Q: What does rev-vdW-DF2 give for the Mo3Si(110) slab with one Sn atom substituted at the Mo site 1.5 Å below its Si-terminated surface (Sn moves off-site on relaxation)?
A: The height of Sn relative to the top atomic plane of the clean surface is 0.12 Å, the deviation of the tin atom from the regular lattice position is 1.65 Å, the shortest Sn–Si distance is 2.50 Å, the shortest Sn–Mo distance is 2.85 Å, the Bader charge on Sn is -0.10 e and the maximum host-atom displacement Δr_max is 0.34 Å.

Q: What does rev-vdW-DF2 give for one Sn-for-Si substitution 6.1 Å deep in CoSi2(111) with Si termination?
A: The height of Sn relative to the top atomic plane of the clean surface is -6.01 Å, the deviation of the tin atom from the regular lattice position is 0.09 Å, the shortest Sn–Co distance is 2.43 Å, the shortest Sn–Si distance is 2.74 Å, the Bader charge on Sn is 0.52 e and the maximum host-atom displacement Δr_max is 0.23 Å.

Q: What does rev-vdW-DF2 give for Mo(110) with one Mo atom 2.1 Å below the surface replaced by Sn?
A: The height of Sn relative to the top atomic plane of the clean surface is -2.12 Å, the deviation of the tin atom from the regular lattice position is 0.01 Å, the shortest Sn–Mo distance is 2.79 Å, the Bader charge on Sn is -0.10 e and the maximum host-atom displacement Δr_max is 0.16 Å.

Q: What does rev-vdW-DF2 give for Sn in place of one Ni atom in the top plane of the ferromagnetic Ni(111) surface?
A: The height of Sn relative to the top atomic plane of the clean surface is 0.59 Å, the deviation of the tin atom from the regular lattice position is 0.59 Å, the shortest Sn–Ni distance is 2.58 Å, the Bader charge on Sn is 0.41 e, the change in the slab's magnetic moment is -2.0 μB and the maximum host-atom displacement Δr_max is 0.04 Å.